Relaxed structures from a DFT study of a vacancy of Zn next to interstitial H in ZnO (P63mc)

They can include metastable forms and reference structures, such as a clean host or a free molecule. Learned potentials proposed many of the starting structures, and made any amorphous part.

A periodic cell (HO70Zn69, net moment 1 μB), relaxed in HSE06:
140
Lattice="0 11.2078 -5.2115 8.0885 -8.4059 -5.2115 -8.0885 -8.4059 -5.2115" pbc="T T T"
O -0.006 -9.347 -13.65
O -0.013 -3.721 -13.638
Zn 0.023 -7.459 -13.031
Zn -1.622 -4.672 -13.002
Zn 1.611 -4.711 -13.05
Zn -3.244 -1.863 -13.018
Zn -0.005 -1.853 -13.005
Zn 3.231 -1.863 -13.015
O 0.002 -13.075 -11.051
O -1.616 -10.281 -11.051
O 3.237 -7.475 -11.072
O -4.846 0.912 -11.082
O 4.887 0.939 -11.052
O 1.616 -10.28 -11.045
O -3.234 -7.477 -11.05
O -0.015 -7.484 -11.034
O -1.621 -4.672 -11.033
O 1.613 -4.652 -11.045
O -3.241 -1.876 -11.045
O -0.007 -1.859 -11.033
O 3.239 -1.858 -11.04
O -1.621 0.944 -11.039
O 1.627 0.935 -11.047
H -7.227 1.296 -10.691
Zn 1.618 -6.537 -10.466
Zn -0.086 -14.899 -10.366
Zn -1.628 -12.134 -10.413
Zn 1.62 -12.135 -10.412
Zn -0.002 -9.342 -10.416
Zn -1.616 -6.542 -10.414
Zn -3.236 -3.727 -10.411
Zn 0 -3.732 -10.419
Zn 3.231 -3.737 -10.432
Zn -4.863 -0.881 -10.428
Zn -1.638 -0.922 -10.422
Zn 1.613 -0.931 -10.416
Zn 4.858 -0.932 -10.423
Zn -3.311 1.84 -10.43
Zn -0.005 1.863 -10.424
Zn 3.245 1.863 -10.429
Zn 6.457 1.898 -10.384
O -3.235 -9.338 -8.458
O 1.621 -6.542 -8.466
O 4.858 -6.544 -8.457
O 3.239 -3.741 -8.45
O 1.623 4.665 -8.451
O -1.621 -12.14 -8.44
O 1.616 -12.142 -8.438
O -0.002 -9.348 -8.437
O 3.242 -9.345 -8.449
O -4.844 -6.536 -8.447
O -1.617 -6.538 -8.434
O -6.469 -3.739 -8.44
O -3.234 -3.736 -8.43
O -0.001 -3.737 -8.436
O 6.474 -3.737 -8.45
O -4.856 -0.941 -8.442
O -1.618 -0.935 -8.439
O 1.618 -0.933 -8.436
O 4.857 -0.935 -8.448
O -6.512 1.879 -8.398
O -3.237 1.869 -8.443
O 0.001 1.868 -8.44
O 3.24 1.866 -8.449
O 6.462 1.869 -8.435
O -4.853 4.677 -8.43
O -1.616 4.668 -8.443
O 4.859 4.67 -8.449
Zn -4.914 0.965 -7.894
Zn -4.848 -10.281 -7.776
Zn -1.63 -10.269 -7.801
Zn 1.619 -10.27 -7.816
Zn 4.856 -10.273 -7.825
Zn -3.227 -7.485 -7.816
Zn 0.008 -7.474 -7.83
Zn 3.233 -7.472 -7.837
Zn -4.849 -4.667 -7.817
Zn -1.616 -4.672 -7.812
Zn 1.619 -4.68 -7.834
Zn 4.855 -4.676 -7.831
Zn -6.464 -1.862 -7.813
Zn -3.243 -1.857 -7.819
Zn -0.005 -1.869 -7.82
Zn 3.239 -1.875 -7.834
Zn 6.468 -1.871 -7.812
Zn -1.631 0.936 -7.828
Zn 1.619 0.938 -7.823
Zn 4.852 0.928 -7.812
Zn -3.234 3.722 -7.816
Zn 0.005 3.736 -7.822
Zn 3.242 3.735 -7.821
Zn -1.616 6.533 -7.826
Zn 1.635 6.532 -7.822
O 3.244 -7.48 -5.852
O -6.475 -7.223 -5.928
O 1.623 -4.678 -5.85
O 4.863 -4.677 -5.851
O 3.246 -1.876 -5.858
O -3.223 -7.475 -5.837
O 0.013 -7.477 -5.846
O 6.474 -7.475 -5.847
O -4.854 -4.674 -5.832
O -1.617 -4.678 -5.828
O -3.233 -1.87 -5.832
O 0 -1.876 -5.834
O -1.616 0.931 -5.839
O 1.622 0.937 -5.836
O -3.232 3.741 -5.837
O 0.004 3.741 -5.839
O 3.243 3.732 -5.841
O -1.608 6.549 -5.843
O 1.625 6.522 -5.845
O 0.033 9.333 -5.835
Zn 1.632 -0.944 -5.253
Zn -1.6 -6.554 -5.213
Zn -4.762 -6.515 -5.163
Zn 1.627 -6.545 -5.219
Zn 4.841 -6.535 -5.212
Zn -3.227 -3.73 -5.21
Zn 0.008 -3.749 -5.22
Zn 3.24 -3.741 -5.225
Zn -4.855 -0.92 -5.227
Zn -1.617 -0.934 -5.218
Zn 4.854 -0.94 -5.212
Zn -3.249 1.861 -5.235
Zn -0.006 1.872 -5.232
Zn 3.248 1.869 -5.223
Zn -1.618 4.67 -5.218
Zn 1.631 4.662 -5.21
Zn 0.022 7.399 -5.18
O 3.236 -3.742 -3.257
O 1.63 -0.933 -3.267
O -3.235 -3.738 -3.229
O 0.008 -3.738 -3.229
O -1.598 -0.942 -3.223
O 0.003 1.867 -3.241
Zn 0.034 -1.869 -2.67
Zn 1.628 0.914 -2.713
Zn -1.62 0.935 -2.622
Zn 0 3.74 -2.615

A periodic cell (HO70Zn69, charge -1), relaxed in HSE06:
140
Lattice="0 11.2078 -5.2115 8.0885 -8.4059 -5.2115 -8.0885 -8.4059 -5.2115" pbc="T T T"
O -0.006 -9.34 -13.658
O -0.004 -3.726 -13.648
Zn -0.014 -7.477 -13.017
Zn -1.623 -4.663 -13.02
Zn 1.61 -4.663 -13.024
Zn -0.013 -1.853 -13.024
Zn 3.234 -1.863 -13.036
Zn -3.283 -1.805 -13.038
O -0.005 -13.076 -11.054
O -1.618 -10.283 -11.073
O 1.611 -10.274 -11.051
O -3.238 -7.471 -11.07
O 3.235 -7.473 -11.088
O 3.236 -1.863 -11.056
O 1.627 0.938 -11.052
O 4.853 0.943 -11.064
O -0.011 -7.481 -11.039
O -1.617 -4.676 -11.042
O 1.613 -4.667 -11.045
O -3.232 -1.872 -11.046
O 0.002 -1.865 -11.043
O -1.609 0.937 -11.046
O -4.888 0.952 -10.9
Zn -4.861 -0.895 -10.484
Zn -3.274 1.852 -10.489
Zn -0.013 -14.936 -10.411
Zn -1.63 -12.137 -10.418
Zn 1.61 -12.139 -10.425
Zn -0.02 -9.352 -10.408
Zn -1.631 -6.549 -10.408
Zn 1.618 -6.548 -10.447
Zn -3.237 -3.728 -10.43
Zn -0.006 -3.734 -10.423
Zn 3.238 -3.738 -10.445
Zn -1.629 -0.925 -10.431
Zn 1.617 -0.928 -10.426
Zn 4.858 -0.927 -10.444
Zn -6.466 1.864 -10.412
Zn -0.003 1.871 -10.436
Zn 3.237 1.88 -10.427
Zn 6.464 1.88 -10.417
O -3.168 -9.266 -8.483
O 3.246 -9.338 -8.459
O 1.623 -6.545 -8.463
O 4.861 -6.548 -8.469
O 3.243 -3.744 -8.471
O 6.476 -3.746 -8.461
O 4.861 -0.931 -8.471
O -3.221 1.874 -8.45
O -1.614 -12.141 -8.446
O 1.619 -12.141 -8.445
O 0.009 -9.349 -8.436
O -4.847 -6.52 -8.444
O -1.604 -6.509 -8.436
O -6.477 -3.745 -8.441
O -3.23 -3.732 -8.443
O 0.008 -3.724 -8.444
O -4.859 -0.957 -8.446
O -1.61 -0.938 -8.441
O 1.627 -0.93 -8.445
O -6.503 1.883 -8.411
O 0.008 1.859 -8.447
O 3.239 1.875 -8.449
O 6.467 1.873 -8.445
O 1.603 4.647 -8.447
O -4.857 4.675 -8.439
O -1.615 4.668 -8.448
O 4.864 4.673 -8.437
Zn -4.855 0.931 -7.893
Zn -1.69 -10.259 -7.827
Zn 1.619 -10.269 -7.823
Zn 4.862 -10.265 -7.832
Zn -3.229 -7.498 -7.817
Zn -0.005 -7.48 -7.83
Zn 3.237 -7.469 -7.826
Zn -4.845 -4.657 -7.816
Zn -1.611 -4.659 -7.815
Zn 1.625 -4.676 -7.835
Zn 4.854 -4.678 -7.831
Zn -6.473 -1.868 -7.825
Zn -3.241 -1.86 -7.83
Zn 0.007 -1.862 -7.821
Zn 3.254 -1.878 -7.846
Zn 6.468 -1.875 -7.824
Zn -1.622 0.937 -7.836
Zn 1.627 0.941 -7.821
Zn 4.852 0.931 -7.821
Zn -3.235 3.726 -7.839
Zn -0.001 3.727 -7.821
Zn 3.241 3.756 -7.824
Zn -1.616 6.529 -7.826
Zn 1.649 6.548 -7.821
O 1.619 -4.67 -5.869
O 4.861 -4.67 -5.868
O 3.254 -1.877 -5.883
O -3.232 3.735 -5.853
O -6.484 -7.459 -5.828
O 0.011 -7.467 -5.845
O 3.241 -7.464 -5.848
O 6.463 -7.464 -5.842
O -3.231 -7.449 -5.829
O -4.856 -4.665 -5.834
O -1.612 -4.659 -5.833
O -3.229 -1.866 -5.839
O 0.019 -1.863 -5.829
O -1.611 0.929 -5.844
O 1.627 0.923 -5.83
O 0 3.721 -5.837
O 3.235 3.732 -5.839
O -1.616 6.537 -5.847
O 1.602 6.52 -5.834
O -0.017 9.345 -5.835
Zn 1.665 -0.956 -5.276
Zn -4.849 -6.541 -5.208
Zn -1.609 -6.539 -5.222
Zn 1.624 -6.522 -5.209
Zn 4.848 -6.515 -5.196
Zn -3.234 -3.734 -5.216
Zn 0.02 -3.744 -5.217
Zn 3.244 -3.725 -5.173
Zn -4.858 -0.926 -5.235
Zn -1.61 -0.936 -5.221
Zn 4.847 -0.946 -5.165
Zn -3.242 1.861 -5.243
Zn 0.004 1.857 -5.215
Zn 3.252 1.866 -5.212
Zn -1.615 4.667 -5.226
Zn 1.619 4.667 -5.213
Zn 0.008 7.471 -5.211
O 3.208 -3.827 -3.279
O -3.233 -3.732 -3.234
O -0.005 -3.745 -3.239
O -1.584 -0.938 -3.236
O 1.653 -0.949 -3.231
O 0.019 1.842 -3.231
H 2.453 -1.411 -2.919
Zn -0.012 -1.916 -2.578
Zn -1.618 0.934 -2.605
Zn 1.655 0.976 -2.572
Zn -0.003 3.726 -2.608
